Computed values

rev-vdW-DF2 run on SnGe3SSe3 (R3m), ultrathin sheet, 2 layers (remark: doubtful) finished: workfunction = 5.64 eV
PBE run on rutile VO2 (P42/mnm), (001) slab, 7.1 Å film finished: workfunction = 4.83 eV; vs measured: VO2 (P21/c): work function = 4.81 eV